Task: estimate the rev-vdW-DF2 result for the band of the scissor of SiH2 bonded to C and Ge (one mode per cell) at the reacting site after the step SiH3CH3(g) → SiH2CH3* + H* (at neighbouring atoms of two dimers in one row (bare Si and bare Ge)) on clean Si(001)-(2×1) surface (2.4 nm² supercell) (remark: not checked against measurements; the product may have lower forms).
Answer: infrared intensity (per cell, field normal to the surface) 18 km/mol

Q: What does rev-vdW-DF2 give for the band of the Si-O stretch of OH bonded to Hf and Si (mixed with the motion of the slab's own bonds; one mode per cell) at the reacting site before the step Hf-O-H* + ZrCl4 → Hf-O-ZrCl3* + HCl (earlier: HfCl4 binds at O-H and loses Cl as HCl, then H2O replaces the grafted group's Cl with OH, releasing HCl (three times)) on α-cristobalite SiO2(101) with 4.9 single silanols per nm² (1.6 nm² cell) (remark: not checked against measurements)?
A: The infrared intensity (per cell, field normal to the surface) is 15 km/mol.

Q: What does HSE06-D3(BJ) give for the band of the bend of NH bonded to Al and Hf (the lower in wavenumber of 2 such; one mode per cell) at the reacting site after the step N-H* + HfCl4 → N-HfCl3* + HCl on AlN(10-10), with one NH2 on each top Al and one H on each top N (0.9 nm² cell) (remark: not checked against measurements; the product may have lower forms)?
A: The infrared intensity (per cell, field normal to the surface) is 6.2 km/mol.

Task: estimate the DFT (PBEsol) result for the band of the Si-H stretch of SiH bonded to two Ge and Si (one mode per cell) at the reacting site after the step Si2H6(g) → Si2H5* + H* (at the two atoms of one dimer (bare Si and bare Si)) on clean Si0.25Ge0.75(001)-2×1 (2.5 nm² supercell) (remark: not checked against measurements; the product may have lower forms; rough, from few k-points).
Answer: infrared intensity (per cell, summed over both in-plane directions) 6.4 km/mol

Task: estimate the DFT (PBEsol) result for the band of the scissor of NH2 bonded to Hf and Si (3 modes per cell) at the reacting site before the step N-HfCl3* + NH3 → N-HfCl2(NH2)* + HCl (earlier: HfCl4 binds at N-H and loses Cl as HCl) on β-Si3N4(0001) with 6.0 NH2 and 6.0 NH per nm² (1.5 nm² cell) (remark: not checked against measurements).
Answer: infrared intensity (per cell, field normal to the surface) 26 km/mol

Task: estimate the r²SCAN+rVV10 result for the band of the rock of CH3 bonded to N (the 3rd highest in wavenumber of 3 such; 6 modes per cell) at the reacting site after the step Ge-H* + Hf(NMe2)4 → Ge-Hf(NMe2)3* + HNMe2 on hydrogen-terminated germanium (100)-(2×1) with one hydrogen atom at each end of every dimer (1.3 nm² supercell) (remark: not checked against measurements; this method's intensities are noisy on Si and Ge, and weak ones by twofold or more; the product may have lower forms).
Answer: infrared intensity (per cell, field normal to the surface) 5.8 km/mol

Task: estimate the r²SCAN+rVV10 result for the band of the bend of OH bonded to two Al and Hf (the higher in wavenumber of 2 such; 2 modes per cell) at the reacting site before the step O-H* + O-HfCl3* → (O)2HfCl2* + HCl (earlier: HfCl4 binds at O-H and loses Cl as HCl) on surface-hydroxylated α-Al$_{2}$O$_{3}$(0001) with bridge-bonded OH at an areal density of 15.3 nm⁻² (1.4 nm² supercell) (remark: not checked against measurements).
Answer: infrared intensity (per cell, field normal to the surface) 120 km/mol